Computed values

We ran PET-OMAD-S (machine-learned potential) on Al2Ga2N5Sc (space group Imm2, No. 44) and found that its min. optical phonon freq. at Γ (imag. as negative) is 110.5 cm⁻¹.
We ran PET-OMat-S (machine-learned potential) on Co2GaGe (space group Fm-3m, No. 225) and found that its min. optical phonon freq. at Γ (imag. as negative) is 168.3 cm⁻¹.
When Ti3AsO2 (space group P-3m1) is calculated with hybrid DFT (HSE06), the min. optical phonon freq. at Γ (imag. as negative) is 137.2 cm⁻¹.
We ran DFT (PBEsol) on AlLu2NbO7 (space group Cm, No. 8) and found that its min. optical phonon freq. at Γ (imag. as negative) is 90.21 cm⁻¹.
When NbS3SeW (space group P3m1, No. 156) is calculated with rVV10, the min. optical phonon freq. at Γ (imag. as negative) is 14.22 cm⁻¹.
We ran EAM (force field) on CuPt4Ti (space group F-43m, No. 216) and found that its min. optical phonon freq. at Γ (imag. as negative) is -42.14 cm⁻¹.
When Ge3S4Zn (space group R-3m, No. 166) is calculated with DFT (PBEsol), the min. optical phonon freq. at Γ (imag. as negative) is -51.90 cm⁻¹.
We ran DFT (PBEsol) on AgF4Ni (space group Cmmm, No. 65) and found that its min. optical phonon freq. at Γ (imag. as negative) is 48.11 cm⁻¹.
We ran PET-MAD-S 1.6 (machine-learned potential) on Cd2MgSe4Zn (space group P-42m, No. 111) and found that its min. optical phonon freq. at Γ (imag. as negative) is 46.42 cm⁻¹.
When La3Rh2CdGa2 (space group Amm2) is calculated with DFT (PBEsol), the min. optical phonon freq. at Γ (imag. as negative) is 36.50 cm⁻¹.
We ran vdW-DF on SrAu2 (space group P6/mmm) and found that its min. optical phonon freq. at Γ (imag. as negative) is 46.30 cm⁻¹.
We ran DFT (r2SCAN) on Ni7Si (space group P-6m2, No. 187) (remark: doubtful) and found that its min. optical phonon freq. at Γ (imag. as negative) is 105.8 cm⁻¹.
When Co3Fe3Cu2 (space group Cmmm) is calculated with DFT (PBEsol), the min. optical phonon freq. at Γ (imag. as negative) is 125.8 cm⁻¹.
We ran DFT (PBEsol) on LaAuCdAs2 (space group P3m1) and found that its min. optical phonon freq. at Γ (imag. as negative) is 44.99 cm⁻¹.
When Al3NiY3Zn2 (space group P-62m, No. 189) is calculated with MACE-MPA-0 (machine-learned potential), the min. optical phonon freq. at Γ (imag. as negative) is 101.7 cm⁻¹.
When AsO6Ru2Sc (space group C2/m, No. 12) is calculated with MACE-MPA-0 (machine-learned potential), the min. optical phonon freq. at Γ (imag. as negative) is -261.7 cm⁻¹.
When Hf2OZr2 (space group P4/mmm, No. 123) is calculated with SevenNet-0 (machine-learned potential), the min. optical phonon freq. at Γ (imag. as negative) is -40.69 cm⁻¹.
We ran rVV10 on CClN (space group I4mm, No. 107) and found that its min. optical phonon freq. at Γ (imag. as negative) is 130.0 cm⁻¹.
We ran DFT (r2SCAN) on AlAuCdTe3 (space group Cm, No. 8) and found that its min. optical phonon freq. at Γ (imag. as negative) is 21.48 cm⁻¹.
We ran PET-OMat-S (machine-learned potential) on CrN5Ta3V (space group R3m, No. 160) and found that its min. optical phonon freq. at Γ (imag. as negative) is 59.57 cm⁻¹.
We ran PET-OMat-S (machine-learned potential) on Hg4Se2SnTe3 (space group R-3m, No. 166) and found that its min. optical phonon freq. at Γ (imag. as negative) is -55.22 cm⁻¹.
When Al4Cu3Pt (space group Im-3m, No. 229) is calculated with EAM (force field), the min. optical phonon freq. at Γ (imag. as negative) is -61.56 cm⁻¹.
We ran PET-MAD-S 1.6+D3(BJ) (machine-learned potential) on C18H10Br2N2O4 (space group P2_1/c, No. 14) (at 1 gigapascals) (remark: doubtful: the cell's symmetry or starting geometry may have kept it from a lower structure) and found that its min. optical phonon freq. at Γ (imag. as negative) is 35.13 cm⁻¹.
When AlSbSc2 (space group Cmcm, No. 63) is calculated with DFT (PBEsol), the min. optical phonon freq. at Γ (imag. as negative) is 42.64 cm⁻¹.